First-principles data

According to HSE06 with spin-orbit coupling where it matters, at 300 K, MgAg2GeO4 (I-4, #82) has a hole density-of-states effective mass (HSE06) of 8.64 m_e.
At the HSE06 with spin-orbit coupling where it matters, at 300 K level, ZrHf2N4 (Cmcm, #63) shows a hole density-of-states effective mass (HSE06) of 1.28 m_e.
According to HSE06 with spin-orbit coupling where it matters, at 300 K, Zn2Sn2AsP3 (C2) has a hole density-of-states effective mass (HSE06) of 0.48 m_e.
According to HSE06 with spin-orbit coupling where it matters, at 300 K, ruarsite (RuAsS) has a hole density-of-states effective mass (HSE06) of 1.25 m_e.
According to HSE06 with spin-orbit coupling where it matters, at 300 K, defect chalcopyrite SnHg2Se4 has a hole density-of-states effective mass (HSE06) of 0.55 m_e.
At the HSE06 with spin-orbit coupling where it matters, at 300 K level, defect chalcopyrite zinc aluminum telluride shows a hole density-of-states effective mass (HSE06) of 0.83 m_e.
According to HSE06 with spin-orbit coupling where it matters, at 300 K, wurtzite-stannite copper zinc tin sulfide has a hole density-of-states effective mass (HSE06) of 1.11 m_e.
At the HSE06 with spin-orbit coupling where it matters, at 300 K level, Cd3MgSe4 (P-43m, #215) shows a hole density-of-states effective mass (HSE06) of 1.32 m_e.
At the HSE06 with spin-orbit coupling where it matters, at 300 K level, Al2BaTe4 (P4/nbm, #125) shows a hole density-of-states effective mass (HSE06) of 0.75 m_e.
According to HSE06 with spin-orbit coupling where it matters, at 300 K, YTlTe4 (P4/nbm, #125) has a hole density-of-states effective mass (HSE06) of 0.70 m_e.
According to HSE06 with spin-orbit coupling where it matters, at 300 K, Cu3AsSeS3 (Cm, #8) has a hole density-of-states effective mass (HSE06) of 1.02 m_e.
According to HSE06 with spin-orbit coupling where it matters, at 300 K, Cu3GeP7 (P21/m) has a hole density-of-states effective mass (HSE06) of 0.89 m_e.